Crystal, Space group, Theory, Remark, Electronic density of states near the Fermi level (within about 0.4 eV) [states/eV per atom]
NbW3S2Se6, Cm, GFN1-xTB (tight binding), "doubtful: the average over energy may be far from the value at the Fermi level itself, and can even change the other way", 0.312